Computed values

DFT-LDA predicts that Au$_{2}$GeS$_{3}$ in Imm2, No. 44 has an average DOS within approximately ±0.2 eV of the Fermi level of 0.257 states/eV per atom.